* CdPb2S3 (Immm): HSE06 computed bandgap 1.1 eV
* C8H20AuF6N4P (C2/m), external pressure of 3 GPa: TPSSh computed bandgap 4.3 eV